a parallel bilayer of H-WTe2 on GaS in AbbA AbA stacking (registry given bottom first, anions in caps, strained to a shared lattice constant a) was studied in rev-vdW-DF2 (remark: not checked against measurements; sensitive to the choice of valence shells), where its energy relative to AbbA BcB stacking equals 61.42 meV per unit cell and its d_int (distance between the layers' facing atomic planes) equals 3.949 Å.